HfMoS3Te (P3m1), on the lattice of HfZrS3Te by rev-vdW-DF2 => calculated band gap 0.00 eV
Cr2KF7 (Cmmm), at the lattice parameters of KTi2F7 by HSE06 => largest spin moment on one atom 2.559 μB
Bi3Pd3Ba2 (Immm) by HSE06 => volume 28.6 Å³/atom
OsTa5 (Cmmm) by MACE-MPA-0 (machine-learned potential) => formation energy -0.20 eV/atom
ordered Sn0.25Si0.75 (P-4m2) by LDA (remark: doubtful: it includes the strain energy of another functional's geometry) => formation energy 0.12 eV/atom
HfCs2ClBr5 (I4mm) by PBEsol => volume 34.5 Å³/atom
AlAu5NiRu (Pmm2) by SevenNet-l3i5 (machine-learned potential) => lowest optical phonon at the zone centre (negative if imaginary) 46.89 cm⁻¹
BiCa2I (R-3m) by TASK => electron effective mass 0.45 m_e
orthorhombic PdGe, 2.5 GPa by MS2 => density of states within about 0.2 eV of the Fermi level 0.237 states/eV per atom
W5Ta4Cu (P4/mmm) by WC => density of states within about 0.2 eV of the Fermi level 0.580 states/eV per atom
PdMnTe (R3m) by OFR2 (remark: doubtful: it includes the strain energy of another functional's geometry) => formation energy -0.27 eV/atom
WN2 (R-3m) by HSE06 => formation energy 0.49 eV/atom
Al4RhLa2Ge2 (I4/mmm) by PBEsol => formation energy -0.78 eV/atom
PtS2F2 (C2/m), at the lattice parameters of NiS2F2 by rev-vdW-DF2 => density of states within about 0.2 eV of the Fermi level 0.637 states/eV per atom
C8H18As2O4 (C2/m) by HSE06+D3(BJ) => calculated smallest direct gap 5.623 eV
AlPb4Ca5 (P4/mmm) by LDA (remark: doubtful: it includes the strain energy of another functional's geometry) => formation energy -0.54 eV/atom